Computed values

compound; symmetry; case; functional; result
Rh3Al; I4/mmm, #139; -; BEEF-vdW; "density of states within about 0.2 eV of the Fermi level 0.884 states/eV per atom; mean Fermi velocity 2.112 10⁵ m/s"
HfPd3(0001) slab; R-3m, #166; d_slab = 11.5 Å; HSE06 hybrid DFT; density of states within about 0.2 eV of the Fermi level 0.170 states/eV per atom